With r2SCAN+rVV10, we obtain for Zn replacing Fe in Heusler FeCo₂Ge (#225) (1/8 substitution) (remark: doubtful: it includes the strain energy of another functional's geometry) a substitution energy of 0.42 eV.
Calculations on P replacing S (site 3 of 4) in W₂MoVS₈ (#44) (1/16 substitution) with r2SCAN (remark: doubtful: it includes the strain energy of another functional's geometry) yield a substitution energy of 1.95 eV.
Calculations on Y replacing Ba in double perovskite Ba₂NiOsO₆ (1/8 substitution) with HSE06 (remark: doubtful: it includes the strain energy of another functional's geometry) yield a substitution energy of -2.76 eV.
Calculations on Ag replacing Pd (next to 8 Au and 4 Pd) in Pd₃Au₄Bi (#139) (1/15 substitution) with PBEsol yield a substitution energy of 0.04 eV.
With PBEsol, we obtain for vanadium replacing Si in β-K2SO4-type dibarium silicate (1/4 substitution) a substitution energy of 2.27 eV.
Calculations on Be replacing Co in CoPt₃ (#221) (1/8 substitution) with r2SCAN yield a substitution energy of -0.47 eV.
Calculations on V substituting for Ru in hcp Ru (P63/mmc) (1 in 36) with PBEsol yield a substitution energy of -0.57 eV.
Calculations on In replacing Sb in enargite-type Cu₃SbS₄ (1/4 substitution) with MACE-MPA-0 (machine-learned potential) yield a substitution energy of -1.05 eV.